Calculated properties

r2SCAN+rVV10 with HSE06 band edges gives KNdS2(0001) contacted by Y5Si3(0001) (remark: this method failed a lab check: a barrier's change between two metals on one substrate; 4f levels left out) an Ec − EF at the interface of 0.14 eV and an EF − Ev at the interface of 2.93 eV.
HSE06 + SOC predicts that the In0.3125Al0.6875As0.5Sb0.5/Al0.3125Ga0.6875Sb interface on Al0.0625Ga0.9375Sb(001) has a barrier height for electrons going from In0.3125Al0.6875As0.5Sb0.5 to Al0.3125Ga0.6875Sb of 0.096 eV, a barrier height for holes going from In0.3125Al0.6875As0.5Sb0.5 to Al0.3125Ga0.6875Sb of -0.387 eV, a calculated Eg(In0.3125Al0.6875As0.5Sb0.5) of 1.271 eV and a calculated Eg(Al0.3125Ga0.6875Sb) of 0.980 eV.
a dielectric-dependent hybrid + SOC gives AgTaO3/YScO3 on La0.5Bi0.5ScO3(001) a barrier height for holes going from AgTaO3 to YScO3 of 0.628 eV, a calculated Eg(AgTaO3) of 3.168 eV and a calculated Eg(YScO3) of 6.334 eV.
r2SCAN+rVV10 predicts that I4/mcm W5Si3(101) on C2/c Nb2O5(100) has a shortest interatomic distance across the interface of 1.73 Å and an interface dipole potential step ΔV of -0.47 eV.